the aqueous equilibrium [As(C2O4)(OH)(H2O)] ⇌ [As(C2O4)(OH)2]⁻ + H⁺, ligand, in any protonation state: oxalate / r²SCAN-D4/SMD//B3LYP-D4 with 12 explicit outer waters (remark: the same calculation in ωB97M-V/SMD missed its lab check; the method's mean absolute error on like measurements is 2.6 log units) / acid ionization constant (pK_a) at 25 °C -4.1
amorphous SiO2/amorphous InGaZnO4 heterostructure, O atom (bonded to 1 H at 0.97 Å and 2 In at 2.09 to 2.17 Å; bonded to the added H; 0.9 Å into the amorphous InGaZnO4 from the interface) at a Ga vacancy with added 3 H (charge 0; 3.0 Å into the amorphous InGaZnO4 from the interface) in a stack / HSE06 hybrid DFT (remark: one small model of the interface; includes a wider rearrangement of the stack; an unsure alignment; atoms move off their sites) / IAO atomic charge of oxygen in the electronic ground state -0.79 e
tetragonal Os2Al3 in I4/mmm, freestanding 0.77-nm-diameter nanowire oriented along the [110] direction, 15 atoms/cell, cell formula Al9Os6 / r2SCAN meta-GGA (remark: magnetic here, unlike the bulk, perhaps spuriously) / average bond length change upon relaxation from the ideal cut -1.8 % / largest center-to-center distance between atoms across the nanowire 6.9 angstrom
Ir(111) (clean), band of the symmetric W-Cl stretch of Cl bonded to Ir and W (one mode per cell) at the reacting site after the step WCl5 → WCl4* + Cl*, A_cell = 1.0 nm² / r²SCAN+rVV10 (remark: the product may have lower forms) / d_avg of the bonds involved in the stretching mode 2.398 angstrom / Cartesian harmonic force constant k coupling the two atoms along their bond 7.0 eV/Å²
TiN in Fm-3m, Be migration by the vacancy mechanism, on N's site, paired with a vacancy of N, rich limits set by the pure elements or spontaneous vacancies, ignoring other compounds / r2SCAN meta-GGA (remark: this method missed its lab check; diffusion in real samples may be far faster) / activation energy of diffusion with equilibrium vacancies, Ti-rich 2.38 eV / activation energy of diffusion with equilibrium vacancies, N-rich 4.60 eV
monoclinic zirconium oxide in P21/c, Ca-Cl pair (Ca(Zr)–Cl(O)), charge -2, spin 1/2, on the O site with 3 Zr at a mean 2.09 Å, about C1 symmetry, nucleus: Zr with 7 O at 2.07 to 2.29 Å, 3.11 Å from the atom with the most spin / PBEsol on HSE06 geometries / net spin within the atom's Voronoi cell 0.173 electrons
O adsorbed on clean Au(111), coverage 1.1 nm⁻², removal of one surface atom as Au(g), A = 0.87 nm² per surface cell / r²SCAN+rVV10 (remark: not checked against measurements; an upper bound) / E_removal (easiest site found, any ligands from the surface) 4.81 eV
interstitial O near the interface of SiO2 on the polar faces of Al0.25Ga0.75N, 0.3 Å into the amorphous SiO2 from interface 2, the N face, (000-1), of Al0.25Ga0.75N against SiO2, bonded to 1 Ga + 1 O + 1 Si at charge +2, bonded to 1 Ga + 1 Si at charge -2 / TASK (remark: one site in one model; the defect moves or rebonds away from this site; not converged with the cell's size; an unsure charge correction; its depth differs with its charge; the same calculation in HSE06 missed its lab check) / energy of the 0/-2 transition level relative to the valence-band edge of Al0.25Ga0.75N 1.24 eV
surface-fluorinated (-111)-oriented monoclinic HfO2 (fluorine areal density 18.3 nm⁻²), surface F atom (bonded to Hf, and to Al of the adsorbate; 0.4 Å below the adsorbate-free surface's top heavy atom) beside reacted AlHMe2 (split into CH3Al (on F) and CH4 (with no bond to the surface)), 0.76 nm⁻² coverage / HSE06 ΔSCF on r²SCAN+rVV10 geometries (remark: its lab check passed, but had no case like this; the surface is metastable, as it has a lower form; other products may be lower; less sure, as electrons probably drifted into a level that the hole pulls down) / F 1s BE (vs. E_vac of the adsorbate-free surface, one-point calibration to experiment) 693.27 eV
gaseous Hf(SiH3)(NMe2)3, name: tris(dimethylamido)(silyl)hafnium / PBE0-D3(BJ)//ωB97X-D3(BJ) (remark: not checked against measurements; the ion is at best metastable) / anion vertical detachment energy 0.45 eV
amorphous In-Ga-Zn-O (In:Ga:Zn = 1:2:1), Zn atom (with a share of the trapped electrons; neighbours O at 2.00, 2.06 and 2.16 Å; nearest metal Zn at 2.53 Å; 6.23 Å from the defect) at interstitial H (charge -1; as a hydroxyl; nearest metals Ga at 2.5 Å, In at 2.7 Å, In at 3.0 Å, Ga at 3.1 Å and Zn at 3.1 Å) / HSE06 ΔSCF on r²SCAN geometries (remark: not checked against measurements; a learned potential made the glass; it may ionize in a larger cell; metals trap two of the electrons, and in HSE06 such forms are almost never as stable as charge +1; without the cell's charged background, about 0.2 eV higher per unit of positive charge) / ΔEB(Zn 2p) with respect to the pristine-film Zn average -0.54 eV
4H-carborundum, Mo atom occupying a Si lattice site, 4H phase, 1×10²⁰ defects/cm³ on Si k sites, +1 charge state, spin moment 1 μB each, excluding scattering by free carriers / HSE06 (partly with r²SCAN force constants) + T-matrix and Boltzmann transport (remark: the same calculation in r2SCAN missed its lab check on dopants that give free carriers; the defect's scattering is probably a little low; leaves out scattering by the defect's spin or reorientation; rough, as its electronic state depends on the k-points; the force constants are rough) / κ_lat perpendicular to c at 300 K 172 W m⁻¹ K⁻¹ / c-axis lattice thermal conductivity κL at 300 K 150 W m⁻¹ K⁻¹
single Ir impurity in phosphosilicate glass at 1 P : 8 Si, net charge -1, mean of per-cell minimum-energy sites / r2SCAN meta-GGA (remark: this method missed its lab check; the glass is a bond-switching model) / dNN of Ir 2.01 angstrom
alpha-quartz SiO2 in P3221, B on Si's site next to Hf on Si's site, charge 0, spin 1/2, about C1 symmetry, nucleus: O with 1 B at 1.48 Å and 1 Hf at 2.03 Å, with the most spin / HSE06 hybrid DFT / ¹⁷O Fermi contact term -57.0 MHz / anisotropic ¹⁷O hyperfine coupling constant b (A∥ = a + 2b) -90.1 MHz / ¹⁷O CQ -9.27 MHz / η_EFG 0.58 / net spin within the atom's Voronoi cell 0.572 electrons / atomic s spin population ρs (PAW sphere) 0.011 electrons
gaseous Ti(NMe2)2, name: bis(dimethylamido)titanium / CCSD(T)//ωB97X-D3(BJ) (remark: not checked against measurements) / vertical IE 5.82 eV / first adiabatic ionization energy 5.75 eV / vertical electron affinity (VEA) 0.34 eV
GaN:In (P63mc, [In] = 1.2×10²¹ cm⁻³, 2.78% of Ga sites), periodic charge-neutral doping, pristine r2SCAN lattice constants, SOC not included / LAK on r²SCAN geometries (remark: not checked against measurements) / v_doped/v_undoped (conduction band velocity, supercell folding corrected, at the filling level for one electron per dopant) 0.99 / conduction-band spectral weight after unfolding, at the energy one electron per impurity atom would reach 98 % / In-projected weight of the conduction band at the EF expected for one electron per dopant 3.3 % / CB weight on replaced host atom (undoped, at EF for n = N_dopant) 1.0 %
amorphous InGaO_x (In/Ga = 1/5), O atom (bonded to 1 In and 2 Ga at 1.89 to 2.13 Å), quenched structure 7, no defects / r2SCAN meta-GGA (remark: such values missed their lab check; a learned potential made the glass) / ¹⁷O C_Q 5.61 MHz / quadrupolar asymmetry 0.76
OH adsorbed on hydroxylated α-Al2O3(0001), with 5.1 terminal OH and 5.1 bridging OH per nm², coverage 0.73 per nm², reacted: OH2 (with H from the surface, on Al) / r²SCAN+rVV10 (remark: not checked against measurements; other products may be lower) / reactive adsorption energy from the gas (negative if exothermic) -1.47 eV
amorphous InGaO_x (In/Ga = 2/1), O atom (bonded to 3 In; to 4 In without the defect; 2.52 Å from the defect) at interstitial H (charge -1; as H on metal; nearest metals In at 1.8 Å, In at 1.9 Å, In at 2.9 Å, In at 3.0 Å and Ga at 3.7 Å) / HSE06 on r²SCAN geometries (remark: such values missed their lab check; a learned potential made the glass; usually not the lowest form at this charge) / ¹⁷O C_Q 3.15 MHz
reaction Ni(acac)2* → Ni(acac)* + acac* on Ni/Si-terminated NiSi(111) precovered with 5.2 Cl per nm², 1.54 nm² cell, acac: acetylacetonate / optB88-vdW//rev-vdW-DF2 (remark: the same calculation in rev-vdW-DF2 missed its lab check on clean surfaces' barriers; the layer rearranges into a higher form than its reference, and a lower one may exist; the search may have missed a lower arrangement of the layer; a lower path may have been missed; the saddle is mainly another motion than the bond's breaking; DFT didn't follow the whole path) / forward barrier Ea,fwd, referenced to the adsorbed reactant 0.33 eV
amorphous In-Ga-Zn-O (In:Ga:Zn = 2:1:3), Zn atom (bonded to 4 O at 1.92 to 2.05 Å), quenched structure 6, no defects / r2SCAN meta-GGA (remark: such values missed their lab check; a learned potential made the glass) / QCC C_Q for Zn-67 15.0 MHz / quadrupolar asymmetry 0.21
cubic gallium(III) phosphide, Si-vacancy pair (Si(Ga)–V(P)), q = -1, S = 1/2, approximately C1 symmetry / DD-PBE0 on HSE06 geometries (remark: a lower, rearranged state exists) / N↑ − N↓ summed over all Ga atoms 0.57 electrons / N↑ − N↓ summed over all P atoms 0.38 electrons / N↑ − N↓ summed over all Si atoms 0.05 electrons
Si-Si bond cleavage in SiF3-SiH(SiH3)2 (a cluster model of silicon) by HF in aqueous solution, with 3 extra explicit water molecules and 1 M etchant, via an associative route other than the lowest route identified / ωB97M-V/SMD//B3LYP-D4 (remark: this method missed its lab check) / Δ‡G at 25 °C (greatest increase from the reactants or any preceding local minimum) 87.2 kJ mol⁻¹
Cl-doped amorphous Ga-Zn-O (one Cl_O, Ga:Zn = 1:1) / HISS (remark: a learned potential made the glass; not checked against measurements) / standard deviation over sites of the Fermi level, counted upwards from the conduction band minimum, at which the ion takes two electrons and parts into a neutral O vacancy and a distant ion (charge +1) 0.43 eV